Computed values

When In2O3 (space group Pbcn, orthorhombic) (under biaxial strain of +3% in the (010) plane) is calculated with HSE06, the computed lowest direct band-gap energy E_dir is 2.333 eV, the strain-induced change in total energy is 19.55 meV atom⁻¹ and the direction-averaged in-plane stress σip (positive for tension) is 8.141 GPa. In the lab, In2O3 (Ia-3) shows an optical gap of 3.75 eV (direct, undoped).